formula & system & functional & remark & result \\
\hline
Si(001)-(2×1):H surface & loss peak (mostly the Si-H stretch of SiH2 bonded to two Si; the higher in wavenumber of 2 such) in the infrared difference spectrum (after less before, reacting groups only, field normal to the surface, 20 cm-1 line width) of the step H* + H* → H2(g) (with both atoms from the first of two neighbouring top atoms that aren't dimerised (SiH-H and SiH-H); each site atom also has an outer H), in-plane cell area of 2.4 nm² & r2SCAN+rVV10 & the product may have lower forms & harmonic wavenumber 2207 cm-1 \\
β-Si3N4(0001) with surface densities of 6.0 nm⁻² for NH2 and 6.0 nm⁻² for NH & band of the C-H stretch of CH3 bonded to N (the 3rd highest in wavenumber of 3 such; 3 modes per cell) at the reacting site after the step N-H* + SiMe2(NMe2)2 → N-SiMe(NMe2)2* + CH4, in-plane cell area of 1.5 nm² & r2SCAN+rVV10 & such values missed their lab check in r2SCAN+rVV10; the product may have lower forms & harmonic wavenumber (intensity-weighted mean) 2910 cm-1; anharmonic wavenumber (Morse estimate) 2783 cm-1; harmonic wavenumber with D in place of H 2100 cm-1 \\
bare α-quartz SiO2(0001), closed by siloxane bridges & band of the skeletal bend at N bonded to two C and Hf (mixed with the skeletal bend at Hf bonded to three N and O; 3 modes per cell) at the reacting site after the step Hf(NEtMe)4 → Hf(NEtMe)3* + NEtMe*, in-plane cell area of 1.4 nm² & r2SCAN+rVV10 & such values missed their lab check in r2SCAN+rVV10; the product may have lower forms & harmonic wavenumber (intensity-weighted mean) 408 cm-1; harmonic wavenumber with D in place of H 361 cm-1 \\
hydroxylated monoclinic HfO2(-111), with 2.3 terminal OH and 2.3 bridging OH per nm² & band of the Hf-O stretch of OH bonded to two Hf (mixed with the skeletal bend at Hf bonded to three Cl and three O; one mode per cell) at the reacting site before the step O-HfCl3* + H2O → O-HfCl2(OH)* + HCl (earlier: HfCl4 binds at O-H and loses Cl as HCl), 1.3 nm² cell & rev-vdW-DF2 & such values missed their lab check in r2SCAN+rVV10; less sure, as it couples to atoms that were held & harmonic wavenumber 420 cm-1 \\